Simulation summary

Calculations on the (001) monoclinic Pd5Se2 surface [C2/c] (10.9 Å thin film) with PBEsol yield a specific surface energy of 0.92 J/m^2.

Calculations on the (100) surface of Zn2In3 [P4/mbm] (10.8 Å film) with r²SCAN+SOC (remark: doubtful: it includes the strain energy of another functional's geometry) yield a specific surface energy of 0.53 J/m^2.

Calculations on the (101) surface of La4RhPd [P4/mcc] (4.7 Å film) with WC (remark: doubtful: it includes the strain energy of another functional's geometry) yield a specific surface energy of 0.97 J/m^2.

Calculations on the (010) monoclinic MgCd2Zn2S5 surface [Cm] (5.9 Å thin film) with PBEsol yield a specific surface energy of 0.52 J/m^2.

Calculations on the (100) alpha-ThCl4 surface (6.4 Å thin film) with HSE06 (remark: doubtful: the cells may differ in a second way, such as a distortion that only some of them made, so their differences needn't come from the stated change) yield a specific surface energy of 0.05 J/m^2.

With r2SCAN, we obtain for the (10-10) trigonal Co3AuSn2 surface [P-3m1] (3.7 Å thin film) a specific surface energy of 0.84 J/m^2.

With r²SCAN+SOC, we obtain for the (110) tetragonal In3Te surface [P4/mmm] (11.1 Å thin film) a specific surface energy of 0.27 J/m^2.

With r²SCAN+SOC, we obtain for the (100) surface of Sc5GeTe5 [C2/m] (12.1 Å film) (remark: doubtful: it includes the strain energy of another functional's geometry) a specific surface energy of 0.95 J/m^2.

Calculations on the (110) surface of RuCo4Ni3 [Pmm2] (4.1 Å film) with HSE06 (remark: doubtful: it includes the strain energy of another functional's geometry) yield a specific surface energy of 1.79 J/m^2.

With LDA, we obtain for the (100) tetragonal ordered In0.8Ga0.2As surface [I-4] (14.2 Å thin film) (remark: doubtful: it includes the strain energy of another functional's geometry) a specific surface energy of 0.91 J/m^2.

Calculations on the (11-20) hexagonal Ti4GaGeN2 surface [P-6m2] (4.5 Å thin film) with PBEsol yield a specific surface energy of 2.24 J/m^2.

With PBEsol, we obtain for the (110) orthorhombic In5AlAs3Sb3 surface [Amm2] (8.2 Å thin film) (remark: doubtful: the cells may differ in a second way, such as a distortion that only some of them made, so their differences needn't come from the stated change) a specific surface energy of 0.43 J/m^2.